When a reaction intermediate of Ru(CH2CHCH2)2 + N2H4 → Ru(CH2CHCH2)2(NH2)2 (oxidative addition, gas phase) (singlet, with both the reactant and the product bonds) is calculated with ωB97X-D3(BJ), the interatomic distance for the N–N bond that undergoes cleavage is 1.45 Å, the Mayer bond index of the scissile N–N bond is 1.01, the r(Ru–N) for the bond made in the reaction is 2.19 Å and the Mayer bond order of the Ru–N bond formed in the reaction is 0.25. When the reaction Al(CH3)2Cl2* + RuCl(CO)3* → Ru(CH3)Cl(CO)3* + Al(CH3)Cl2* on Al/Ru-terminated RuAl(110) is calculated with harmonic transition-state theory on r2SCAN+rVV10//rev-vdW-DF2 (remark: the same calculation in rev-vdW-DF2 missed its lab check on barriers; the barrier may be far too high, as the path may not begin at the reactant's lowest pose; the path may not begin at the reactant's pose; the slab's lower magnetic state isn't used), the log10 of the reverse reaction rate per site in s⁻¹ at unit coverages and 300 °C is -13.1. We ran r2SCAN ΔSCF on HSE06 geometries on an N atom (bonded to 1 H at 1.02 Å and 2 Si at 1.75 to 1.81 Å; 2.7 Å from the defect's centre; 2.2 Å into the amorphous Si3N4 from the interface at the N face (000-1) of Al0.25Ga0.75N) at an N vacancy (charge -1; 3.7 Å into the amorphous Si3N4 from the interface at the N face (000-1) of Al0.25Ga0.75N) in a stack of Si3N4 on the polar faces of Al0.25Ga0.75N (remark: atoms' shifts narrowly missed their lab check; one small model of the interface) and found that its XPS binding-energy shift of N 1s from the same atom's defect-free value is -0.27 eV. When the reaction O-H* + O-Ti(OEt)3* → (O)2Ti(OEt)2* + EtOH (later ligand exchange; following O-H* + Ti(OEt)4 → O-Ti(OEt)3* + EtOH; the grafted Ti is bonded to one O of the surface) on a-SiO2 (4.1 OH/nm²) (cell area 1.45 nm²) is calculated with r2SCAN+rVV10 (remark: not checked against measurements; one patch of a glass that a learned potential made), the ΔE_r (to separated products, best site found) is 0.83 eV. When vacancy-assisted Os migration in Ti3SiC2 (space group No. 194) (substitutional on the Si site, paired with V_Si) is calculated with r2SCAN (remark: this method missed its lab check; diffusion in real samples may be far faster), the E_a for diffusion, equilibrium c_v, vs. bulk Si is 2.85 eV. When the nearest metal to an H on metal at interstitial H (charge -1) in amorphous In-Ga-Zn-O (In:Ga:Zn = 2:3:1) is calculated with HSE06 ΔSCF on r2SCAN geometries (remark: not checked against measurements; a learned potential made the glass; without the cell's charged background, about 0.2 eV higher per unit of positive charge; most sites include a lasting rearrangement of the glass; most sites probably have a lower form), the Ga 2p core-level shift (CLS) averaged over 15 Ga sites and referenced to the mean Ga binding energy in the defect-free film is -0.22 eV, the minimum Ga 2p core-level binding-energy shift over 15 Ga sites (relative to the Ga mean in the defect-free film) is -0.90 eV, the XPS binding-energy shift of Ga 2p from the gallium average in the defect-free film (highest value among 15 sites where the probed atom is Ga) is 0.12 eV, the mean Ga 2p binding-energy shift of the 7 sites coordinated by 3 O and 1 H, referenced to the mean for Ga in the defect-free film is -0.19 eV and the mean Ga 2p binding-energy shift of the 6 sites coordinated by 4 O and 1 H, referenced to the mean for Ga in the defect-free film is -0.13 eV. When a shorted MIM capacitor with a wurtzite Al0.67Sc0.33N(0001) dielectric and W(110) electrodes (10-cation-layer monodomain film, minority cations ordered in zigzag chains, sharp interfaces, bcc W electrodes strained to the film lattice) is calculated with RPBE on r2SCAN+rVV10 geometries (remark: not checked against measurements), the electric field across the film thickness (negative when opposing the polarisation) is 2.2 MV/cm. When Cd on Li's site in ferroelectric LiTaO3 (space group R3c) (in the growth that favours it most, with chemical potentials relative to the elements of 0 eV for Cd and -2.36 eV for Li) is calculated with r2SCAN with HSE06 band edges (remark: not checked against measurements), the formation energy at the VBM for charge state +1 is -3.02 eV and the defect formation energy E^f for a mid-gap Fermi level is -0.30 eV. When the 11 O atoms (those within 4 Å of the defect) at an O vacancy (charge 0; the missing O was bonded to 2 In and 1 Ga; nearest metals In at 1.4 Å, Ga at 1.8 Å, In at 2.9 Å, In at 3.3 Å and Zn at 3.5 Å) in amorphous In-Ga-Zn-O (In:Ga:Zn = 3:1:1) is calculated with r2SCAN (remark: not checked against measurements; a learned potential made the glass; includes a lasting rearrangement of the glass), the mean initial-state O 1s core-level shift (CLS) in binding energy vs. the same atoms without the defect is 0.14 eV. When an Al substitutional on Sc (AlSc) in cubic Sc2O3 (Sc site type: 6 × O at mean 2.12 Å, spin polarization 0 μB at q = 0 and 1 μB at q = -1) is calculated with HSE06 (remark: such energies were too low in their lab check), the Franck-Condon photoionization energy for electron release from charge -1 is 1.41 eV and the vertical optical emission energy, defect to valence band, charge -1 before capture is 4.30 eV. When C on Si's site near the interface of nitrided SiO2 on the polar faces of 4H-SiC (1.9 Å into the amorphous SiO2 from interface 2, the C face, (000-1), of 4H-SiC against nitrided SiO2, at a site bonded to 4 O, Fermi level at the VBM of 4H-SiC, against graphite and Si) is calculated with HISS (remark: one site in one model; not checked against measurements), the formation energy for a defect charge of +2 is 5.36 eV, the formation energy for a defect charge of +1 is 5.71 eV and the formation energy for a defect charge of 0 is 6.73 eV. When a defect pair of a Nb substitutional on Hf and a Zr substitutional on Hf (NbHf–ZrHf) in monoclinic HfO2 (space group No. 14) (charge 0, spin 1/2, about C1 symmetry, nucleus: Hf with 7 O at 2.04 to 2.26 Å, 3.29 Å from the atom with the most spin) is calculated with r2SCAN on HSE06 geometries (remark: hardly checked against measurements for such a metal; the isotropic part lacks core polarization), the ¹⁷⁷Hf isotropic hyperfine parameter a_iso is 6.03 MHz and the dipolar ¹⁷⁷Hf hyperfine coupling constant T (A∥ = a_iso + 2T) is 0.24 MHz.